Computed values

CuTaTi (P4/nmm) | SevenNet-l3i5 (machine-learned potential) | VRH shear modulus G 33.90 GPa | Hill Young's modulus E_H 95.29 GPa | C11 184.3 GPa | C12 151.8 GPa | C13 160.8 GPa | C33 209.5 GPa
Al₂S₂Te (I4₁md) | PET-OMat-S (machine-learned potential) | VRH shear modulus G 17.16 GPa | Hill Young's modulus E_H 41.76 GPa | C11 54.39 GPa | C12 6.96 GPa | C13 13.30 GPa | C33 45.49 GPa
As₄CdZn (F222), superlattice, 1/1 stacking | PET-MAD-S 1.6+D3(BJ) (machine-learned potential) | VRH shear modulus G 25.94 GPa | Hill Young's modulus E_H 65.97 GPa | frequency of the highest optical mode at Γ in the computed cell 261.1 cm⁻¹ | ν_VRH 0.272 | speed of sound (longitudinal, polycrystalline) 3.778 km s⁻¹ | transverse wave speed c_T in a polycrystalline solid 2.116 km s⁻¹
AsTe₂Y₃ (P3̄m1) | MACE-MPA-0 (machine-learned potential) | VRH shear modulus G 33.35 GPa | Hill Young's modulus E_H 85.22 GPa | C11 109.0 GPa | C12 32.46 GPa | C13 51.40 GPa | C33 86.49 GPa
Mg2Ag2AsP (P4/nmm), 2 + 2 superlattice | PET-OMAD-S (machine-learned potential) | VRH shear modulus G 30.79 GPa | Hill Young's modulus E_H 81.45 GPa | C11 131.4 GPa | C12 30.87 GPa | C13 60.59 GPa | C33 124.6 GPa
Nb₃Ru₂V₃ (C2/m), superlattice, 2/2 stacking | PET-OMAD-S (machine-learned potential) | VRH shear modulus G 74.53 GPa | Hill Young's modulus E_H 199.3 GPa | ν_VRH 0.337 | speed of sound (longitudinal, polycrystalline) 5.824 km s⁻¹ | transverse wave speed c_T in a polycrystalline solid 2.886 km s⁻¹ | Debye temperature Θ_D from the average sound velocity 393.7 K
CrTi2HfC2N2 (Cm), 2 + 2 superlattice | MACE-MPA-0 (machine-learned potential) | VRH shear modulus G 146.4 GPa | Hill Young's modulus E_H 363.7 GPa | frequency of the highest optical mode at Γ in the computed cell 637.5 cm⁻¹ | ν_VRH 0.242 | speed of sound (longitudinal, polycrystalline) 7.411 km s⁻¹ | transverse wave speed c_T in a polycrystalline solid 4.325 km s⁻¹
FeNiTa₃ (Cmme), superlattice, 2/2 stacking | PET-OMat-S (machine-learned potential) | VRH shear modulus G 48.42 GPa | Hill Young's modulus E_H 133.6 GPa | ν_VRH 0.380 | speed of sound (longitudinal, polycrystalline) 4.200 km s⁻¹ | transverse wave speed c_T in a polycrystalline solid 1.849 km s⁻¹ | Debye temperature Θ_D from the average sound velocity 249.7 K
MgPb₂Se₄Sn (C2/m) | MACE-MPA-0 (machine-learned potential) | VRH shear modulus G 20.77 GPa | Hill Young's modulus E_H 54.24 GPa | ν_VRH 0.306 | speed of sound (longitudinal, polycrystalline) 3.343 km s⁻¹ | transverse wave speed c_T in a polycrystalline solid 1.769 km s⁻¹ | Debye temperature Θ_D from the average sound velocity 195.5 K
Co₂Ge₃La₂Si₃ (Pmm2), superlattice, 1/1 stacking | PET-OMat-S (machine-learned potential) | VRH shear modulus G 57.11 GPa | Hill Young's modulus E_H 144.3 GPa | ν_VRH 0.264 | speed of sound (longitudinal, polycrystalline) 5.243 km s⁻¹ | transverse wave speed c_T in a polycrystalline solid 2.971 km s⁻¹ | Debye temperature Θ_D from the average sound velocity 375.9 K
Fe₃NiPd₄ (I4/mmm) | EAM (force field) | VRH shear modulus G 51.95 GPa | Hill Young's modulus E_H 141.6 GPa | C11 217.8 GPa | C12 146.9 GPa | C13 156.7 GPa | C33 193.5 GPa
TaNbAu8Ag2 (P4/mmm), 1 + 1 superlattice | PET-MAD-S 1.6 (machine-learned potential) | VRH shear modulus G 34.60 GPa | Hill Young's modulus E_H 95.16 GPa | C11 184.8 GPa | C12 103.4 GPa | C13 103.0 GPa | C33 157.6 GPa